Simulation summary

tetragonal RuCaSr2O6 (I4/m, No. 87)
functional: PBEsol+DMFT
largest local d moment surviving at long times in the paramagnet: 1.448 μB
max. d-shell μ_inst: 2.103 μB

cubic Sn5Ni4Ge3 (P-43m, No. 215)
functional: PBEsol+DMFT
largest local d moment surviving at long times in the paramagnet: 0.029 μB
max. d-shell μ_inst: 0.954 μB
mass enhancement factor: 1.133

cubic GaIrTiMg (F-43m, No. 216)
functional: PBEsol+DMFT
largest local d moment surviving at long times in the paramagnet: 0.052 μB
max. d-shell μ_inst: 1.628 μB

Heusler GaCo2Hf
functional: PBEsol+DMFT
largest local d moment surviving at long times in the paramagnet: 0.406 μB
max. d-shell μ_inst: 1.435 μB
mass enhancement factor: 1.795

NbAuAl2 (P4/mmm), on the lattice of NbRhAl2
functional: PBEsol+DMFT
largest local d moment surviving at long times in the paramagnet: 0.059 μB
max. d-shell μ_inst: 1.705 μB
mass enhancement factor: 1.073

MgCd2CuO4 (R3m)
functional: PBEsol+DMFT
largest local d moment surviving at long times in the paramagnet: 0.930 μB
max. d-shell μ_inst: 0.969 μB

tetragonal Ni2CaAs2 (I4/mmm, No. 139)
functional: PBEsol+DMFT
largest local d moment surviving at long times in the paramagnet: 0.059 μB
max. d-shell μ_inst: 0.959 μB
mass enhancement factor: 1.257

tetragonal FeNb5 (P4/mmm, No. 123)
functional: PBEsol+DMFT
largest local d moment surviving at long times in the paramagnet: 0.635 μB
max. d-shell μ_inst: 1.939 μB
mass enhancement factor: 1.368

rhombohedral Ni2FeTe3 (R-3c, No. 167)
functional: PBEsol+DMFT
largest local d moment surviving at long times in the paramagnet: 1.937 μB
max. d-shell μ_inst: 2.382 μB
mass enhancement factor: 2.882

orthorhombic TiTaN2 (Cmc2_1, No. 36)
functional: PBEsol+DMFT
largest local d moment surviving at long times in the paramagnet: 0.134 μB
max. d-shell μ_inst: 1.434 μB
mass enhancement factor: 1.105

Sc3Rh2 (P-3m1), on the lattice of Sc3Pt2
functional: PBEsol+DMFT
largest local d moment surviving at long times in the paramagnet: 0.000 μB
max. d-shell μ_inst: 1.159 μB
mass enhancement factor: 1.008

full-Heusler FeCo2Si, ε_[001] = -1.2%, uniaxial
functional: PBEsol+DMFT
largest local d moment surviving at long times in the paramagnet: 2.502 μB
max. d-shell μ_inst: 2.712 μB

orthorhombic TiZr3N2 (Amm2, No. 38)
functional: PBEsol+DMFT
largest local d moment surviving at long times in the paramagnet: 0.087 μB
max. d-shell μ_inst: 1.489 μB
mass enhancement factor: 1.050

VNi5 (Cmmm)
functional: PBEsol+DMFT
largest local d moment surviving at long times in the paramagnet: 0.176 μB
max. d-shell μ_inst: 1.889 μB
mass enhancement factor: 1.524

MgRuGe2O6 (C2/m), on the lattice of MgRuPb2O6
functional: PBEsol+DMFT
largest local d moment surviving at long times in the paramagnet: 0.790 μB
max. d-shell μ_inst: 1.675 μB

Mo2N (R-3m), at 8 GPa
functional: PBEsol+DMFT
largest local d moment surviving at long times in the paramagnet: 0.100 μB
max. d-shell μ_inst: 1.736 μB
mass enhancement factor: 1.126

Rh2AgIn3 (P4/mmm)
functional: PBEsol+DMFT
largest local d moment surviving at long times in the paramagnet: 0.066 μB
max. d-shell μ_inst: 1.127 μB
mass enhancement factor: 1.091

orthorhombic NiSi2P3 (Imm2, No. 44), +3% strain along the [100] axis, no transverse cell relaxation
functional: PBEsol+DMFT
largest local d moment surviving at long times in the paramagnet: 0.121 μB
max. d-shell μ_inst: 0.993 μB
mass enhancement factor: 1.317

tetragonal PtMn2W (P4/mmm, No. 123), ε_[110] = -0.8%, uniaxial
functional: PBEsol+DMFT
largest local d moment surviving at long times in the paramagnet: 0.994 μB
max. d-shell μ_inst: 2.209 μB
mass enhancement factor: 2.237

trigonal Pd2TaP2 (P-3m1, No. 164), same cell size and shape as ZrPd2P2
functional: PBEsol+DMFT
largest local d moment surviving at long times in the paramagnet: 0.020 μB
max. d-shell μ_inst: 0.782 μB
mass enhancement factor: 1.024

cubic CoFeTaSi (F-43m, No. 216)
functional: PBEsol+DMFT
largest local d moment surviving at long times in the paramagnet: 0.714 μB
max. d-shell μ_inst: 1.768 μB
mass enhancement factor: 2.194

rhombohedral CrB2 (R-3m, No. 166)
functional: PBEsol+DMFT
largest local d moment surviving at long times in the paramagnet: 0.182 μB
max. d-shell μ_inst: 1.859 μB
mass enhancement factor: 1.216

orthorhombic IrTi (Cmcm, No. 63)
functional: PBEsol+DMFT
largest local d moment surviving at long times in the paramagnet: 0.207 μB
max. d-shell μ_inst: 1.591 μB
mass enhancement factor: 1.142

tetragonal Al2NbTi (P4/mmm, No. 123)
functional: PBEsol+DMFT
largest local d moment surviving at long times in the paramagnet: 0.171 μB
max. d-shell μ_inst: 1.718 μB
mass enhancement factor: 1.152